Formula; Space group; System; Functional; Remark; Result
indium zinc oxide (amorphous, 1 In per 5 Zn); -; "O atom (bonded to 1 In and 3 Zn; 3.80 Å from the defect) at an O vacancy (charge 0; the missing O was bonded to 2 In and 2 Zn; nearest metals In at 1.7 Å, Zn at 1.9 Å, Zn at 2.1 Å, In at 2.9 Å and Zn at 3.2 Å)"; HSE06 on r2SCAN geometries; "such values missed their lab check; a learned potential made the glass; it may ionize in a larger cell"; nuclear quadrupole coupling constant C_Q of ¹⁷O 2.72 MHz
(001) silicon with HfO2 over an interlayer of SiO2; -; "O atom (bonded to 3 Hf at 1.97 to 2.08 Å; 3.0 Å from the defect's centre; 0.6 Å into the amorphous HfO2 from the SiO2/HfO2 interface nearest the channel's upper face) at an O vacancy (charge +2; 1.6 Å into the amorphous HfO2 from the SiO2/HfO2 interface nearest the channel's upper face) in a stack"; r2SCAN ΔSCF on HSE06 geometries; "atoms' shifts narrowly missed their lab check; one small model of the interface; includes a wider rearrangement of the stack; atoms move off their sites; the defect has rebonded away from its first site; a final state kept from drawing electrons into an empty level; without the defect, a final state kept from drawing electrons into an empty level; not converged with the cell's size"; ΔEB(O 1s) relative to the same atom in the defect-free system 0.00 eV
SiO2(101) (α-cristobalite, 4.9 single silanols/nm²); -; band of the Si-O stretch of OH bonded to Hf and Si (one mode per cell) at the reacting site before the step O-HfCl3* + H → O-HfCl2* + HCl (earlier: HfCl4 binds at O-H and loses Cl as HCl), A_cell = 1.6 nm²; r2SCAN+rVV10; "such values missed their lab check in r2SCAN+rVV10; less sure, as it couples to atoms that were held"; "harmonic frequency ω 829 1/cm; harmonic wavenumber after deuteration (H → D) 808 1/cm"
HfO2; Pca21; Zr on Hf's site next to a vacancy of O, charge +1, spin 1/2, on the O site with 3 Hf at a mean 2.10 Å, about C1 symmetry, nucleus: Zr with 6 O at 2.11 to 2.21 Å, part of the defect and with the most spin; PBEsol on HSE06 geometries; "the isotropic part is numerically unsure by about 3 MHz; the electron may be partly the host's own; the isotropic part lacks core polarization"; ⁹¹Zr isotropic hyperfine coupling constant -122 MHz
Si(111), with one H on each top Si atom, after 5.2 exchanges per nm² of H for Br; -; one impact of a neutral 25 eV Ar atom, incident along the normal, aimed at a point 0.1 Å from the highest Si atom, on a line that passes 0.11 Å from H 1.5 Å above the top and 0.10 Å from Si at the top, slab at 0 K, at the moment of the greatest force on the projectile; r2SCAN+rVV10 on r2SCAN geometries; "not checked against measurements; one trajectory, not a mean"; E_pot − E_pot(slab at rest, projectile at ∞) 7.14 eV
CH3Cl/D0_23-ZrAl3(110) (Al-terminated); -; -; optB88-vdW//rev-vdW-DF2; the same calculation in rev-vdW-DF2 missed its lab check on binding energies; "ΔG_ads (harmonic approximation, 200 °C, 10 Pa) 0.62 eV; ΔG_ads (harmonic approximation, 300 °C, 10 Pa) 0.82 eV; ΔG_ads (harmonic approximation, 400 °C, 10 Pa) 1.02 eV"
reaction NiCp(NO)(g) + 5/2 N2H4(g) → Ni(s) + 5 HCN(g) + 5 H2(g) + NO(g); -; -; rev-vdW-DF2; this method missed its lab check, putting depositions too far uphill; "reaction energy (electronic) 6.34 eV; free energy of reaction, ΔGr, at 200 °C and a partial pressure of 1 bar for each gas -0.23 eV; free energy of reaction, ΔGr, at 300 °C and a partial pressure of 1 bar for each gas -1.30 eV; free energy of reaction, ΔGr, at 400 °C and a partial pressure of 1 bar for each gas -2.38 eV"
a bilayer of PtSSe (S-Pt-Se from the bottom) on ZrS2 in AbC BcA stacking; -; sites lettered from the bottom, anions in capitals, strained to a common lattice; HSE06 on r2SCAN+rVV10 geometries; not checked against measurements; "VBM relative to the vacuum level above (at 0.25 of the way from Γ to K) -5.995 eV; fraction of the VBM probability density in layer 1 from the bottom 20 %; fraction of the VBM probability density in layer 2 from the bottom 80 %; EC(M) − E_vac,top -4.396 eV; proportion of the conduction-band-edge state localised in layer 1 from the bottom 99 %; proportion of the conduction-band-edge state localised in layer 2 from the bottom 1 %"
indium zinc oxide (amorphous, 1 In per 3 Zn); -; "H atom (neighbours Zn at 1.67 Å (which has 3 O), Zn at 1.74 Å (4 O); nearest O at 2.51 and 2.56 Å) at an O vacancy with one H 2.2 Å away (charge -1; as H on metal; the missing O was bonded to 1 In and 3 Zn; the metals nearest to the vacant site are Zn at 1.6 Å, In at 1.9 Å, Zn at 2.1 Å, Zn at 2.2 Å and Zn at 3.2 Å)"; HSE06 on r2SCAN geometries; "such values missed their lab check, which had only other elements; a learned potential made the glass; the structure isn't a minimum in HSE06; it may ionize in a larger cell; metals trap two of the electrons, and in HSE06 such forms are almost never as stable as charge +1"; "²H quadrupole coupling C_Q (eQV_zz/h) 0.050 MHz; quadrupolar asymmetry 0.54"
AlN (aluminium nitride); -; vanadium-for-Al substitution, net spin moment: 2 μB for charge 0, 3 μB for charge -1; HISS; "from an extrapolated curve; such barriers missed their lab check, and real ones can be far lower"; classical electron capture barrier at charge 0 from the configuration coordinate diagram 0.16 eV
interstitial H near the interface of Si3N4 on Si(111); -; 0.6 Å into the amorphous Si3N4 from interface 1, bonded to 1 N at charge +1, bonded to 1 Si at charge -1; HISS; "one site in one model; one charge is only metastable; its rebonding leaves an atom further out short of a bond; its depth differs with its charge; the same calculation in HSE06 missed its lab check"; (+1/0) charge transition level above the Si VBM 3.82 eV
hydrolysis of the Si–Cl bond in Si(SiH3)3–Cl (a cluster model of halogen-etched silicon) in aqueous solution; -; 6 additional explicit water molecules, pure water, direct pathway without an adduct; ωB97M-V/SMD//B3LYP-D4; this method missed its lab check; "Gibbs free energy of the reactant complex relative to the separated reactants at 25 °C 21.6 kJ/mol; relative free energy of the TS (Si-O formation, Si-Cl cleavage and H transfer, separated reactants = 0, 25 °C) 31.7 kJ/mol; relative Gibbs energy of the post-reaction complex (25 °C, separated reactants as zero) 3.1 kJ/mol"
TiTaN2; I41/amd, tetragonal; Nb diffusing interstitially, ordered alloy; r2SCAN; not checked against measurements; "migration barrier in all three dimensions 2.15 eV; highest saddle-point energy along the Nb diffusion path relative to bulk Nb 10.10 eV; true interstitial energy above the ground-state configuration on a host lattice site 0.66 eV; direct interstitial hopping barrier (no intermediate substitutional configuration) 1.49 eV"
parallel bilayer of CdI2-type ZnBr2 on HfSe2 sliding from AbC AbC to AbC BcA stacking; -; stacking order: bottom → top, anions: uppercase, in-plane lattices: strained to match; LDA; not checked against measurements; "cell parameter a 3.666 angstrom; electrostatic potential step change (top − bottom, in vacuum) -72.8 mV; switchable out-of-plane polarization P_2D (half the absolute change in dipole per area) 0.322 pC/m; sliding energy barrier from AbC AbC stacking 20.58 meV per unit cell; sliding barrier per area out of AbC AbC stacking 1.769 meV Å⁻²; sliding barrier out of AbC BcA stacking 5.63 meV per unit cell"
Ru(0001), with a quarter layer of O in hcp hollows (2×2); -; "band of the C-C stretch of CH bonded to two C and Ru (the 3rd highest in wavenumber of 3 such; 3 modes per cell) at the reacting site after the step RuCp2 → C10H9Ru* + H* (RuCp2 dissociates at a C-H bond of a ring), 1.0 nm² cell"; r2SCAN+rVV10; "not checked against measurements; the product may have lower forms"; infrared intensity per cell for polarization perpendicular to the surface 5.4 km/mol
In-Ga-Zn oxide (amorphous, 3:2:1 metal atomic ratio); -; "O atom (bonded to 2 In and 1 Ga; 3.69 Å from the defect) at an O vacancy with one H 2.4 Å away (charge -1; as H on metal; the missing O was bonded to 1 In, 1 Ga and 2 Zn; the metals nearest to the vacant site are In at 1.7 Å, In at 1.9 Å, Ga at 2.5 Å, In at 2.5 Å and In at 3.4 Å)"; LAK on r2SCAN geometries; "such values missed their lab check; a learned potential made the glass; it may ionize in a larger cell; metals trap two of the electrons, and in HSE06 such forms are almost never as stable as charge +1"; nuclear quadrupole coupling constant C_Q of ¹⁷O 3.19 MHz
ScF3(100) at its sixfold site; -; reaction Sc* + 3 F* + 2 pyridine(g) → Sc vacancy + ScF3(py)2(g) (py = pyridine) at a top Sc atom (originally bonded to 6 F), 1.62 nm² cell; HSE06-D3(BJ)//r2SCAN+rVV10; "not checked against measurements; includes a rearrangement of the surface; the vacancy's form may be peculiar to r2SCAN+rVV10"; overall reaction energy per atom removed 2.46 eV
GaP (gallium monophosphide); -; Si-for-P substitution (Si_{P}), energetically preferred configuration in each charge state; r2SCAN; not checked against measurements; isotropic elastic dipole in charge state -1 with the Fermi level at the VBM (positive for lattice expansion) 2.0 eV
HfZrO4; Pc; La on Hf's site next to La on Zr's site, an ordered alloy, in its lowest form at each charge; HSE06; "the pair may not be bound; its two charges lie on unlike sites or axes; not checked against measurements"; "ε(0/-2) − E_VBM at ΔV/V = -1.5% (hydrostatic) 1.176 eV; ε(0/-2) − E_VBM at ΔV/V = +1.5% (hydrostatic) 1.173 eV; (0/-2) charge transition level above the VBM at -2% biaxial strain in the (001) plane 1.149 eV; (0/-2) charge transition level above the VBM at +2% biaxial strain in the (001) plane 1.181 eV; Fermi level above EV at which the stable charge state changes between 0 and -2, at -1% strain under uniaxial stress along [100] 1.161 eV; Fermi level above EV at which the stable charge state changes between 0 and -2, at +1% strain under uniaxial stress along [100] 1.181 eV"
ordered Mg0.5Zn0.5Se; P-4m2, tetragonal; Ni-for-Zn substitution (Ni_{Zn}), ordered alloy; HSE06; this method missed its lab check; "highest stable charge state 0.00 e; lowest value of q among the stable charge states -1 e"
F diffusion along the Rh(111)/β-Si3N4(0001) coincidence interface; -; 25:3 coincidence cell, rotation angle 30°, Si3N4 strained by 2% and 2%; PBEsol; "the same calculation in r2SCAN missed its lab check; an idealized interface"; "energy barrier for migration along [-101] of the pair formed by F on a Rh site and a Rh vacancy 2.53 eV; energy barrier for migration along [1-21] of the pair formed by F on a Rh site and a Rh vacancy 2.53 eV"
Bi interstitial in a-Ni50Zr50; -; optimized from starting points in the largest free-volume pockets, avg. over sites; PBEsol on r2SCAN geometries; "not checked against measurements; a learned potential made the glass"; "incorporation energy with respect to bulk Bi 0.25 eV; E_sol at the TS of the minimum-barrier hop (vs. bulk Bi) 1.54 eV"
Si2H6 adsorbed on Ru/Si-terminated CsCl-type RuSi(110) precovered with 13.4 O per nm²; -; lateral cell area: 0.97 nm²; r2SCAN+rVV10//rev-vdW-DF2; "the same calculation in rev-vdW-DF2 missed its lab check on clean surfaces; the surface itself rearranges; it may split as it lands; the layer has a lower arrangement that the search missed; may include a further rebuilding of the surface"; E_ads (negative if bound) -0.42 eV
In-Ga-Zn oxide (amorphous, 10:1:1 metal atomic ratio); -; "O atom (bonded to 3 In; 2.89 Å from the defect) at interstitial H (charge -1; as H on metal; nearest metals In at 1.8 Å, In at 2.6 Å, In at 2.9 Å, In at 3.0 Å and In at 3.1 Å)"; r2SCAN; "not checked against measurements; a learned potential made the glass; the structure isn't a minimum in HSE06; usually not the lowest form at this charge; without the cell's charged background, about 0.2 eV higher per unit of positive charge; with the core hole its sign may differ"; "initial-state oxygen 1s core-electron binding energy minus its mean value in the film without defects -0.52 eV; initial-state contribution to the O 1s binding energy shift, referenced to the same atom with no defect present 0.08 eV"